Pd5SnSi (P4/mmm) (r2SCAN lattice parameters and atomic positions) was studied in HSE06 hybrid DFT, where its ρλ along the a axis at constant λ equals 29.2 ×10⁻¹⁶ Ω m², its (ρ₀λ)_c, constant mean free path equals 27.4 ×10⁻¹⁶ Ω m² and its ρλ product (constant mean free path, from the direction-averaged conductivity) equals 28.6 ×10⁻¹⁶ Ω m².